formula & system & theory & remark & Bader charge of Hf (ground state) [e] & Bader charge of Hf (with the core hole, counting its charge) [e] & range of the initial-state Hf 4f7/2 shifts over the like atoms (highest less lowest) [eV] \\
\hline
bare monoclinic-phase HfO2 (-111) substrate & surface Hf atom (bonded to 6 O, and to N of the adsorbate; 1.3 Å below the adsorbate-free surface's top heavy atom; one of 3 alike) beside the adsorbed product of the step ZrCp(NMe2)3 → Zr(C5H5)(NMe2)2* + NMe2*, areal coverage of 0.76 per square nanometer & r²SCAN on r²SCAN+rVV10 geometries & the product may have lower forms & 2.60 & 2.71 & 0.40 \\